CaCu2P2 [I4/mmm] was studied in r²SCAN, where its volume equals 16 A^3/atom.
Within rVV10, BeInAlTe2Se2 [C2] (remark: doubtful: it includes the strain energy of another functional's geometry) is found to have a ΔE_mix vs. I-4 BeInAlSe4 and I-4 BeInAlTe4 of 12.96 meV per atom.
Zr5V [C2/m] was studied in MACE-MPA-0 (machine-learned potential), where its frequency of the lowest Γ-point optical mode (negative values denote imaginary frequencies) equals 40.23 1/cm.
Within r²SCAN, SrLiSb [P-6m2] is found to have a frequency of the lowest Γ-point optical mode (negative values denote imaginary frequencies) of 88.66 1/cm.